Computed values

crystal & symmetry & case & functional & remark & A$_{iso}$(⁶⁹Ga) [MHz] & anisotropic part (A∥ − a$_{iso}$)/2 of the ⁶⁹Ga hyperfine interaction [MHz] \\
\hline
β-Ga$_2$O$_3$ & C2/m & germanium–titanium complex (Ge$_\text{Ga}$–Ti$_\text{Ga}$), charge +1, spin 1/2, on the Ga site with 4 O at a mean 1.84 Å and the Ga site with 6 O at a mean 2.00 Å, about C1 symmetry, nucleus: Ga with 6 O at 1.93 to 2.04 Å, 3.11 Å from the atom with the most spin & r2SCAN on HSE06 geometries & rough, as it's sensitive to the k-mesh; the isotropic part lacks core polarization; in a test radical the isotropic part was over 25% off the all-electron value & 123 & 0.83 \\
wurtzite GaN & P6$_3$mc & iron–lithium complex (Fe$_\text{Ga}$–Li$_\text{Ga}$), charge -2, spin 5/2, about Cs symmetry, nucleus: Ga with 4 N at 1.88 to 1.99 Å, 3.14 Å from the atom with the most spin, mean of 2 alike & DD-PBE0 on HSE06 geometries & the isotropic part lacks core polarization & 17.3 & 1.51 \\